DFT results

| formula | space group | case | functional | remark | result |
|---|---|---|---|---|---|
| cadmium gallium bismuth telluride CdGa4Bi4Te | R3m | +3% biaxial strain in the (11-20) plane | HISS+SOC | - | calculated band-gap energy 0.00 eV |
| InGa2AlSb4 | P-42m | +2% biaxial strain in the (001) plane | GW (G0W0 from r2SCAN) | - | calculated smallest direct gap 0.540 eV |
| SrMgCu2Zn2 intermetallic | P-3m1 | - | r2SCAN+SOC | - | electronic density of states near the Fermi level (within about 0.2 eV) 0.429 states/eV per atom |
| CsO2F2 | C2/m | - | PBEsol | without LO-TO splitting | top zone-centre optical mode 1594 cm^-1 |
| MgIr2Sn2 intermetallic | P-3m1 | +0.75% biaxial strain in the (11-20) plane | PET-OMat-S (machine-learned potential) | - | volume per atom 19.5 Å^3/atom |
| AlPt intermetallic | P4/mmm | - | r2SCAN-L | - | volume per atom 14.6 Å^3/atom |
| rhombohedral perovskite LaGaO3 | - | - | r2SCAN | without LO-TO splitting | top zone-centre optical mode 719 cm^-1 |
| AgAu4Sn intermetallic | F-43m | - | optB86b-vdW | - | calculated band-gap energy 0.00 eV |
| gold sulfide Au2S | Pn-3m | at 2 GPa | M05-2X | - | calculated band-gap energy 5.23 eV |
| Ag2ZrSeTe2 | Cmc21 | - | PET-OMat-S (machine-learned potential) | without LO-TO splitting | top zone-centre optical mode 251 cm^-1 |
| magnesium cadmium mercury telluride MgCd2HgTe4 | P-42m | at 2 GPa | HSE06 | - | ΔV/V0 -4.503 % |
| Ba2SiO4 | Fddd | on the lattice of Sr2SiO4 | PBE0+SOC | - | calculated smallest direct gap 6.806 eV |